Computed values

## Li4Al3Ge3O12Cl sodalite
r2SCAN, for one domain at 0 K results
magnitude of the longitudinal piezoelectric coefficient d33 along c: 0.0 pC/N

## yttrium bismuth fluoride YBiF6 (Amm2)
r2SCAN, for one domain at 0 K results
magnitude of the longitudinal piezoelectric coefficient d33 along c: 0.9 pC/N

## ordered Ge0.25Si0.75O2 (C2)
r2SCAN, for one domain at 0 K results
magnitude of the longitudinal piezoelectric coefficient d33 along c: 0.0 pC/N

## lithium fluoride (LiF) (R3m)
r2SCAN, for one domain at 0 K results
magnitude of the longitudinal piezoelectric coefficient d33 along c: 19.2 pC/N

## RbTaOCl4 (Pmn21)
r2SCAN+rVV10, for one domain at 0 K results
magnitude of the longitudinal piezoelectric coefficient d33 along c: 31.2 pC/N

## CaLaNSe (R3m)
r2SCAN, for one domain at 0 K results
magnitude of the longitudinal piezoelectric coefficient d33 along c: 0.2 pC/N

## silver lead fluoride AgPbF3 (R3c)
r2SCAN, for one domain at 0 K results
magnitude of the longitudinal piezoelectric coefficient d33 along c: 4.5 pC/N

## Li2PO2N (Cmc21)
r2SCAN, for one domain at 0 K results
magnitude of the longitudinal piezoelectric coefficient d33 along c: 5.0 pC/N

## Li3SbS3 (R3m)
r2SCAN, for one domain at 0 K results
magnitude of the longitudinal piezoelectric coefficient d33 along c: 9.3 pC/N

## LiTaO2 (R3m)
r2SCAN, for one domain at 0 K results
magnitude of the longitudinal piezoelectric coefficient d33 along c: 0.3 pC/N

## LiAcSbH (P3m1)
r2SCAN, for one domain at 0 K results
magnitude of the longitudinal piezoelectric coefficient d33 along c: 13.7 pC/N

## sodium barium hydride NaBaH3 (R-3c)
a symmetry test for piezoelectricity results
magnitude of the longitudinal piezoelectric coefficient d33 along c: 0.0 pC/N
max. k_t²: 0.0 %
d33,max: 0.0 pC/N
largest e33 over all crystal orientations: 0.00 C m⁻²
maximum e31,f: 0.00 C m⁻²
largest g33 over all crystal orientations: 0 mV m/N

## Na3Sm2(BO3)3 (Ima2)
PBEsol, for one domain at 0 K results
magnitude of the longitudinal piezoelectric coefficient d33 along c: 3.6 pC/N

## calcium metatantalate (CaTa2O6) (Pmc21)
PBEsol, for one domain at 0 K results
magnitude of the longitudinal piezoelectric coefficient d33 along c: 9.7 pC/N

## potassium holmium titanium oxide KHoTi2O6 (Cmmm)
a symmetry test for piezoelectricity results
magnitude of the longitudinal piezoelectric coefficient d33 along c: 0.0 pC/N
max. k_t²: 0.0 %
d33,max: 0.0 pC/N
largest e33 over all crystal orientations: 0.00 C m⁻²
maximum e31,f: 0.00 C m⁻²
largest g33 over all crystal orientations: 0 mV m/N

## scandium oxyhydroxide (ScO(OH)) (Pmn21)
r2SCAN, for one domain at 0 K results
magnitude of the longitudinal piezoelectric coefficient d33 along c: 4.7 pC/N

## Sn3(PO4)F3 (R3)
r2SCAN, for one domain at 0 K results
magnitude of the longitudinal piezoelectric coefficient d33 along c: 16.8 pC/N

## ordered Ba0.5Sr0.5TiO3 (R3m)
r2SCAN, for one domain at 0 K results
magnitude of the longitudinal piezoelectric coefficient d33 along c: 17.5 pC/N

## Cs2PbCl2F2 (I4/mmm)
a symmetry test for piezoelectricity results
magnitude of the longitudinal piezoelectric coefficient d33 along c: 0.0 pC/N
max. k_t²: 0.0 %
d33,max: 0.0 pC/N
largest e33 over all crystal orientations: 0.00 C m⁻²
largest g33 over all crystal orientations: 0 mV m/N
hydrostatic piezoelectric charge coefficient: 0.0 pC/N

## TlErP2Se6 (P21)
r2SCAN+rVV10, for one domain at 0 K results
magnitude of the longitudinal piezoelectric coefficient d33 along c: 0.0 pC/N

## calcium bismuth vanadium oxide Ca2BiVO6 (Cmc21)
r2SCAN, for one domain at 0 K results
magnitude of the longitudinal piezoelectric coefficient d33 along c: 1.8 pC/N

## Ba3Br5F (Amm2)
r2SCAN+rVV10, for one domain at 0 K results
magnitude of the longitudinal piezoelectric coefficient d33 along c: 20.7 pC/N

## BaCa2PN (Cc)
r2SCAN, for one domain at 0 K results
magnitude of the longitudinal piezoelectric coefficient d33 along c: 24.3 pC/N

## BeGeF4 (Pmn21)
PBEsol, for one domain at 0 K results
magnitude of the longitudinal piezoelectric coefficient d33 along c: 15.4 pC/N